Calculated properties

r²SCAN run on KNa2BO3 (#59) finished: Pugh's ratio B/G = 2.76, longitudinal sound velocity v_L = 5.59 km/s, v_t = 2.76 km/s, Debye sound velocity v_D = 3.10 km/s, Debye temperature (Θ_D) = 390 K, lower limit of lattice thermal conductivity = 1.1 W/m·K
r²SCAN run on ZnCO3 (#62) finished: Pugh's ratio B/G = 2.76, longitudinal sound velocity v_L = 6.65 km/s, v_t = 3.29 km/s, Debye sound velocity v_D = 3.69 km/s, Debye temperature (Θ_D) = 516 K, lower limit of lattice thermal conductivity = 1.6 W/m·K
r²SCAN run on CaPd4In6 (#121) (remark: metallic, and in good metals electrons carry most of the heat) finished: Pugh's ratio B/G = 2.86, longitudinal sound velocity v_L = 3.99 km/s, v_t = 1.95 km/s, Debye sound velocity v_D = 2.19 km/s, Debye temperature (Θ_D) = 232 K, lower limit of lattice thermal conductivity = 0.56 W/m·K
r²SCAN run on BaSr2In4 (#71) (remark: metallic, and in good metals electrons carry most of the heat) finished: Pugh's ratio B/G = 1.46, longitudinal sound velocity v_L = 3.25 km/s, v_t = 1.95 km/s, Debye sound velocity v_D = 2.15 km/s, Debye temperature (Θ_D) = 196 K, lower limit of lattice thermal conductivity = 0.37 W/m·K
r²SCAN run on YAu3 (#59) (remark: metallic, and in good metals electrons carry most of the heat) finished: Pugh's ratio B/G = 3.99, longitudinal sound velocity v_L = 3.24 km/s, v_t = 1.40 km/s, Debye sound velocity v_D = 1.58 km/s, Debye temperature (Θ_D) = 174 K, lower limit of lattice thermal conductivity = 0.46 W/m·K
r²SCAN run on CaLaIr4Si4 (P4/mmm) (remark: metallic, and in good metals electrons carry most of the heat) finished: Pugh's ratio B/G = 1.49, longitudinal sound velocity v_L = 5.33 km/s, v_t = 3.17 km/s, Debye sound velocity v_D = 3.51 km/s, Debye temperature (Θ_D) = 405 K, lower limit of lattice thermal conductivity = 0.98 W/m·K
r²SCAN run on tetragonal PtS finished: Pugh's ratio B/G = 4.04, longitudinal sound velocity v_L = 4.36 km/s, v_t = 1.88 km/s, Debye sound velocity v_D = 2.12 km/s, Debye temperature (Θ_D) = 238 K, lower limit of lattice thermal conductivity = 0.64 W/m·K
r2SCAN+U run on AgNiIrF6 (#163) finished: Pugh's ratio B/G = 3.58, longitudinal sound velocity v_L = 3.56 km/s, v_t = 1.61 km/s, Debye sound velocity v_D = 1.81 km/s, Debye temperature (Θ_D) = 223 K, lower limit of lattice thermal conductivity = 0.64 W/m·K